Compound	Symmetry	System	Functional	Remark	Electron affinity [eV]	experiment
In2SSe	P3m1	2D sheet, 3 monolayers	PBE+D3(BJ)	doubtful	4.89	-
beta-GaSe	P63/mmc	2D sheet, 3 monolayers	PBE+D3(BJ)	-	4.04	GaSe (phase not stated): electron affinity = 3.35 eV
AgCuF4 (0 0 1)	P21/c	5.3 Å thin film	DFT-LDA	-	6.85	-
MgSSeZn (11-20)	P3m1	8.1 Å thin film	DFT (PBE)	-	3.57	-
Bi4SSe3Te2	C2/m	2D sheet, 2 monolayers	PBE+D3(BJ)	-	4.83	-
bct C (1 0 1)	I4/mmm	H-capped slab of thickness 6.5 Å	DFT (PBE)	-	0.96	-
GeSb2Te4	-	2D sheet	DFT (r2SCAN)	doubtful	4.77	-
rock-salt SSr (1 1 0)	Fm-3m	4.2 Å thin film	SCAN	-	1.64	-